Crystal; Space group; Theory; Calculated lowest direct bandgap [eV]
AlGaO6Sc2; P-6m2, no. 187; GGA-PBE; 3.594